Simulation summary

Formula; Space group; Case; Functional; Remark; Result
hexagonal niobium silicide (NbSi₂); P6₂22; Pt diffusing by the vacancy mechanism, replacing silicon, with a silicon-site vacancy as its partner; RPBE on r2SCAN geometries; the same calculation in r2SCAN missed its lab check; activation energy of diffusion at a fixed vacancy concentration 0.53 eV
reaction Ru(acac)2(CO)2* → Ru(CH3C(O)CC(CH3)O)(acac)(CO)2* + H* on Al-terminated RuAl(100) precovered with 4.3 C2H5 per nm²; -; 1.61 nm² cell, acac: acetylacetonate; rev-vdW-DF2; "this method missed its lab check on clean surfaces' barriers; any barrier to entering the layer is left out"; saddle-point energy with respect to the gaseous reactant -1.17 eV
O vacancy in the near-interface region of SiO₂ on strained Si₀.₅Ge₀.₅(001) (matched to Si); -; 2.0 Å into the amorphous SiO2 from interface 1, total charge +1, reaction: among the atoms of Si-H-Si, a step that breaks Si-H and forms Si-Si and O-H; r²SCAN; "one path at one site in one model; the products have a lower arrangement; not checked against measurements"; reaction energy 1.08 eV
BSG (Si₃₀B₈O₇₂, B:Si = 4:15); -; reaction Si-O + NH3 → Si-NH2 + H-O of one molecule with one Si-O bond, at a typical Si–O–Si linkage of 148°, breaking bond 1.61 Å, target Si bonded to 4 O, leaving O to 2 Si; transition-state theory on r2SCAN+rVV10; "not checked against measurements; the glass is a bond-switching model; no tunnelling or back reaction"; lg A at 900 °C (prefactor A in s⁻¹, incl. ZPVE contribution) 9.2
HF₂⁻ attack on a Si(OH)₃-OSi(OSiH₃)₃ cluster representing SiO₂ with Si–O bond rupture in aqueous medium; -; with 3 extra explicit water molecules and 1 M etchant, via an associative route; r2SCAN-D4/SMD//B3LYP-D4; this method missed its lab check; "ΔGRC relative to isolated reactants (T = 25 °C) -0.8 kJ mol⁻¹; G(TS1) − G(separated reactants) for Si–F bond formation with H transfer at 25 °C 38.9 kJ mol⁻¹; ΔG for forming the first intermediate, an adduct, from the separate reactants at 25 °C 22.5 kJ mol⁻¹; Gibbs free energy of the second intermediate (adduct) relative to the separated reactants at 25 °C 25.7 kJ mol⁻¹; G_rel of the 3rd TS (Si-O bond-breaking step, T = 25 °C, zero at isolated reactants) 31.3 kJ mol⁻¹; ΔG(separated reactants → product complex) at 25 °C -5.4 kJ mol⁻¹"
reaction Al(N(CH3)2)(acac)* → Al(acac)* + N(CH3)2* on Al-terminated Ni2Al3(10-11); -; acac: acetylacetonate; harmonic transition-state theory on optB88-vdW//rev-vdW-DF2; the same calculation in rev-vdW-DF2 missed its lab check on barriers; "base-10 logarithm of the forward reaction rate constant in s⁻¹ at 200 °C 7.7; base-10 logarithm of the forward reaction rate constant in s⁻¹ at 300 °C 8.7; base-10 logarithm of the forward reaction rate constant in s⁻¹ at 400 °C 9.4; log10(k_rev/s⁻¹) at 300 °C, per site at unit coverages 7.8"
monoclinic tungsten oxide (WO₃); P2₁/c; Pt_W; HSE06; "spin-orbit coupling matters here, and is left out; less sure for a partly filled d or f shell; the host's gap is unsure"; "E(0/−) - E_VBM 1.12 eV; E_CBM - E(0/−) 2.05 eV; E(−/2−) - E_VBM 1.52 eV; E_CBM - E(−/2−) 1.64 eV; E(2−/3−) - E_VBM 2.76 eV; E_CBM - E(2−/3−) 0.40 eV"
wurtzite AlN; P6₃mc; (O_N–Ti_Al) defect complex, charge +1, spin 1/2, about Cs symmetry, nucleus: N with 3 Al at 1.88 to 1.89 Å and 1 Ti at 2.07 Å, 2.07 Å from the atom with the most spin; PBEsol on HSE06 geometries; -; "¹⁴N Fermi contact hyperfine constant -3.42 MHz; axial part b of the ¹⁴N hyperfine interaction (A∥ = a_iso + 2b) 1.59 MHz; CQ(¹⁴N) 0.25 MHz; spin-up minus spin-down electron count in the atom's Voronoi cell 0.037 electrons"
wurtzite GaN; P63mc; Be on Ga's site next to a vacancy of Ga, charge -1, spin 3/2, about C1 symmetry, nucleus: Ga with 4 N at 1.92 to 1.95 Å, 5.23 Å from the atom with the most spin; DD-PBE0 on HSE06 geometries; -; "CQ(⁶⁹Ga) 9.60 MHz; spin-up minus spin-down electron count in the atom's Voronoi cell -0.005 electrons"
OsSi; Pm-3m; -; RPBE on rescaled r2SCAN geometries; not checked against measurements; bulk Sharvin conductance per unit area in the [001] direction at room temperature 0.456 ×10¹⁵ S/m²
alpha-Al2O3; R-3c; interstitial Mo, net spin 2 μB at charge +4 and 3 μB at charge +3; HSE06; "the same atoms are lower as another defect; an unsure charge correction; such barriers missed their lab check, and real ones can be far lower"; Marcus activation energy for hole capture by the defect in charge state +3 0.02 eV
the reaction H2O* → OH* + H* on Mo(321) precovered with 10.8 F per nm²; -; 1.11 nm² cell; rev-vdW-DF2; "this method missed its lab check on clean surfaces' barriers; the barrier may be too high, as the path starts above the reactants' lowest state; the layer rearranges into a higher form than its reference, and a lower one may exist"; "reaction barrier measured from the adsorbed reactant 0.74 eV; reverse reaction barrier with respect to separately adsorbed products 1.58 eV; saddle-point energy with respect to the gaseous reactant 0.31 eV"
antiparallel CdI₂-type PbCl₂ bilayer along the AbC AcB → AbC BaC sliding path; -; site letters run upward through the stack, cations lowercase and anions uppercase; r2SCAN+rVV10; not checked against measurements; "line energy of a shear domain wall in the Frenkel-Kontorova model 0.456 eV/nm; tensile-type domain boundary energy (Frenkel-Kontorova) 0.750 eV/nm; tensile soliton width (Frenkel-Kontorova model) 3.08 nm"
Zn interstitial in a-Na₂Si₂O₅; -; ensemble mean over amorphous models, lowest-energy site in each; r²SCAN; "not checked against measurements; a learned potential made the glass"; E(2+/0) - E_VBM 2.76 eV
SiH₃Cl* dissociation to SiH₃* and Cl* on CH₃CH(CH₃)O-precovered (4.4 nm⁻²), Si-terminated C54-TiSi₂(111); -; 1.36 nm² surface supercell; rev-vdW-DF2; "the layer has a lower arrangement that the search missed; the saddle has no imaginary mode on a rigid slab; the surface itself rearranges; counts from the reactant's rearranged layer; the top may be too high, as its layer is in a higher form than the reactant's; the search may have missed a lower arrangement of the layer; further bonds break past the saddle"; "TS Si···Cl distance (bond cleavage) 2.77 Å; q_ads(TS), net Bader charge -1.11 e; ΔZPE‡ (forward) -0.04 eV"
amorphous multicomponent oxide with In, Ga and Zn cations in a mole ratio of 4:1:1; -; "O atom (bonded to 2 In and 1 Ga; 3.40 Å from the defect) at an O vacancy holding one H (charge +1; as H on metal; the missing O was bonded to 2 In, 1 Ga and 1 Zn; nearest metals Ga at 1.6 Å, Zn at 2.1 Å, In at 2.4 Å, In at 2.5 Å and Ga at 3.2 Å)"; r²SCAN; "not checked against measurements; a learned potential made the glass; without the cell's charged background, about 0.2 eV higher per unit of positive charge; with the core hole its sign may differ"; "initial-state oxygen 1s core-electron binding energy minus its mean value in the film without defects -0.09 eV; initial-state O 1s core-level binding energy shift relative to the same atom in the defect-free structure -0.01 eV"